Calculated properties

bare tungsten(110) versus amorphous HfO2, OH coverage 6.7 nm⁻², initial uptake of MoO2Cl2 after the inhibitor butanal (100 Pa; a full layer wherever it stays), precursor pressure at the surface 10 Pa; transition-state theory on optB88-vdW//r2SCAN+rVV10 (no better than guessing on published processes) (remark: r2SCAN+rVV10 missed its lab check on sticking probabilities; first steps on ideal surfaces, not a film's selectivity; one patch of a glass that a learned potential made; this approach missed its lab check on selectivity; uptake on HfO2 is rough; uptake on W(110) may be too high); log10 of the ratio of the uptake rate on W(110) to that on HfO2 at 250 °C -0.6